DFT results

At the r2SCAN level, Ti3Ir2PdGaAl2 (space group Amm2, #38) shows a cell volume per atom of 15 A^3/atom.
At the HSE06 level, Ba2InO4 (space group I4/mmm) shows a cell volume per atom of 17 A^3/atom.
According to PBEsol, TiV2MoO6 (space group R3) has a cell volume per atom of 10 A^3/atom.
At the LDA level, Y4BiS3 (space group I4/mmm) shows a cell volume per atom of 22 A^3/atom.
At the MACE-MPA-0 (machine-learned potential) level, Re7Fe (space group Fm-3m, #225) shows a cell volume per atom of 15 A^3/atom.
At the PBEsol level, InGa2Al3N6 (space group P3m1) (-2.25% biaxial strain in the (0001) plane) shows a cell volume per atom of 11 A^3/atom.
According to PBEsol, HfTi2Ni4Sb4 (space group Ama2, #40) has a cell volume per atom of 18 A^3/atom.
According to MACE-MPA-0 (machine-learned potential), Rb2IrBr5 (space group P4/mmm, #123) has a cell volume per atom of 37 A^3/atom.
According to HSE06, NbCo4Ge3 (space group I4/mmm, #139) (remark: doubtful: it relaxed to a cell whose proportions differ from the given one's by over 8%) has a cell volume per atom of 13 A^3/atom.
According to SevenNet-0 (machine-learned potential), TaNb2Mo2W6 (space group Cm, #8) has a cell volume per atom of 17 A^3/atom.
At the PET-OMAD-S (machine-learned potential) level, Sn4Zn3PbSe2Te6 (space group Pm, #6) shows a cell volume per atom of 29 A^3/atom.
At the r2SCAN level, TiMn4Al (space group F-43m) shows a cell volume per atom of 12 A^3/atom.